Computed values

m-hafnium dioxide, substitutional sulfur impurity at the oxygen site next to a substitutional magnesium impurity at the hafnium site, charge -1, spin 1/2, on the O site with 3 Hf at a mean 2.08 Å, about C1 symmetry, nucleus: O with 2 Hf at 2.05 Å, 1 Mg at 2.21 Å and 1 S at 2.31 Å, 2.31 Å from the atom with the most spin; DFT-HSE06 (remark: this charge is never the stable one); isotropic hyperfine interaction with the oxygen-17 nucleus -76.4 MHz; axial component of the ¹⁷O hyperfine tensor, (A∥ − A_iso)/2 -55.7 MHz; oxygen-17 quadrupole coupling constant (QCC) -4.88 MHz; EFG asymmetry (V_xx − V_yy)/V_zz 0.52; N↑ − N↓ in the atom's Voronoi cell 0.337 electrons; s-projected spin magnetization within the atom's PAW sphere 0.011 electrons
alpha-aluminium oxide, substitutional osmium impurity at the aluminum site, charge -2, spin 1/2, about C1 symmetry, nucleus: O with 3 Al at 1.75 to 1.86 Å and 1 Os at 2.28 Å, 2.28 Å from the atom with the most spin; PBEsol on HSE06 geometries (remark: this charge is never the stable one); isotropic hyperfine interaction with the oxygen-17 nucleus -118 MHz; axial component of the ¹⁷O hyperfine tensor, (A∥ − A_iso)/2 -12.1 MHz; oxygen-17 quadrupole coupling constant (QCC) 1.97 MHz; N↑ − N↓ in the atom's Voronoi cell 0.093 electrons